Computed values

elementary step Ru(CH<sub>2</sub>)* + * → Ru* + CH<sub>2</sub>* on Ru(0001)
functional: RPBE//rev-vdW-DF2
activation barrier from the adsorbed reactant: 0.31 eV